Calculated properties

HfTaC$_{2}$ [No. 166] was studied in LDA, where its a equals 3.174 Å and its unit cell dimension c equals 15.61 Å.
The Li$_{\mathrm{Mg}}$ defect in ilmenite-type magnesium titanate (1 of 8 replaced) was studied in PBE, where its a equals 5.094 Å, its unit cell dimension c equals 14.07 Å, its mean dopant-site bond length (CN = 6) equals 2.191 Å and its lattice volume change on a per-atom basis equals 0.177 %.
ordered Ge$_{0.75}$Si$_{0.25}$ [No. 156] was studied in r²SCAN, where its a equals 3.956 Å and its unit cell dimension c equals 12.99 Å.
Within PBEsol, B2 CoFe is found to have an a of 2.798 Å, a density ρ of 8.700 g cm⁻³, a mean nearest-neighbour (NN) spacing of 2.423 Å and a smallest interatomic separation of 2.423 Å. As measured, CoFe (Pm-3m) has a = 2.856 Å (wairauite) and a density of 8.2 g/cm³ (wairauite).
Within PBE, CdSiN2 [R3m] is found to have an a of 3.169 Å and a unit cell dimension c of 17.32 Å.
The Al$_{\mathrm{Hg}}$ defect (site 1 of 3) in Cd$_{3}$Hg$_{3}$Se$_{2}$Te$_{4}$ [No. 1] (1 of 6 replaced) was studied in r²SCAN, where its a equals 4.562 Å, its cell parameter along the b axis equals 7.827 Å, its unit cell dimension c equals 12.01 Å, its mean dopant-site bond length (CN = 4) equals 2.663 Å and its lattice volume change on a per-atom basis equals -0.191 %.
Within PBEsol, the Hg$_{\mathrm{Al}}$ defect in ordered AlSb$_{0.5}$As$_{0.5}$ [No. 115] (doped with 12.5% mercury) is found to have an a of 4.191 Å, a unit cell dimension c of 6.020 Å, a mean dopant-site bond length (CN = 4) of 2.678 Å and a lattice volume change on a per-atom basis of 1.633 %.
Within PBE, ordered LiCl$_{0.5}$Br$_{0.5}$ [No. 123] is found to have an a of 3.780 Å and a unit cell dimension c of 5.328 Å.
The As$_{\mathrm{Se}}$ defect in NaLaOSe [No. 160] (1 of 13 replaced) was studied in PBE, where its a equals 4.002 Å, its unit cell dimension c equals 19.61 Å, its mean dopant-site bond length (CN = 6) equals 2.948 Å and its lattice volume change on a per-atom basis equals 0.213 %.
The Nb$_{\mathrm{Ti}}$ defect in ordered Zr$_{0.5}$Ti$_{0.5}$O$_{2}$ [No. 12] (1 of 6 replaced) was studied in r²SCAN, where its a equals 12.81 Å, its cell parameter along the b axis equals 3.889 Å, its unit cell dimension c equals 6.811 Å, its mean dopant-site bond length (CN = 5) equals 1.966 Å and its lattice volume change on a per-atom basis equals 1.315 %.
Ni$_{2}$FePt [No. 123] was studied in PBEsol, where its a equals 2.572 Å, its unit cell dimension c equals 3.616 Å, its density ρ equals 12.79 g cm⁻³, its mean nearest-neighbour (NN) spacing equals 2.564 Å, its average distance between Fe and its 12 nearest neighbours equals 2.567 Å and its average distance between Pt and its 12 nearest neighbours equals 2.567 Å.
Within PBEsol, the Al$_{\mathrm{Zn}}$ defect in Cu$_{2}$ZnHfSe$_{4}$ [No. 82] (1 of 4 replaced) is found to have an a of 5.596 Å, a unit cell dimension c of 11.46 Å, a mean dopant-site bond length (CN = 4) of 2.426 Å and a lattice volume change on a per-atom basis of 0.109 %.
Within PBE, the N$_{\mathrm{O}}$ defect (site 1 of 3) in TiV$_{3}$O$_{8}$ [No. 65] (1 of 16 replaced) is found to have an a of 6.443 Å, a cell parameter along the b axis of 6.702 Å, a unit cell dimension c of 5.776 Å, a mean dopant-site bond length (CN = 3) of 1.894 Å and a lattice volume change on a per-atom basis of 2.564 %.
Within PBEsol, Li$_{2}$MnF$_{4}$ [No. 65] is found to have an a of 5.738 Å, a cell parameter along the b axis of 8.600 Å and a unit cell dimension c of 3.173 Å.
Within PBE, GaAl2N3 [Cm] is found to have an a of 11.58 Å, a cell parameter along the b axis of 3.158 Å and a unit cell dimension c of 7.477 Å.
Within PBE+D3(BJ), ordered WS$_{1.5}$Se$_{0.5}$ [No. 156] is found to have an a of 3.184 Å and a unit cell dimension c of 12.29 Å.